Simulation summary

At the B2GP-PLYP-D3(BJ)//ωB97X-D3(BJ) level, the gas-phase dissociative ionization e⁻ + NI → N + I⁺ + 2 e⁻ (remark: not checked against measurements) shows a 0 K thermochemical threshold energy of 11.78 eV.
According to r2SCAN + SOC, CsGa₇ (R3̄m) (crystal structure from r2SCAN) has a ⟨v_F⟩ of 6.38 ×10⁵ m/s.